Simulation summary

r2SCAN+rVV10 gives a free-standing (-101) film of 8 cation layers cut from monoclinic (P21/c) Hf0.5Zr0.5O2 (Hf and Zr in alternate planes, with 3 H2O taken up on each face per 35 Å² cell) (remark: not checked against measurements) a surface stress along the 5.21 Å cell edge (tensile positive) of 1.59 N/m, a τ_⊥ (surface stress normal to the 5.21 Å cell edge, tension positive) of -0.84 N/m and an absolute in-plane shear surface stress parallel to the 5.21 Å cell edge of 0.01 N/m.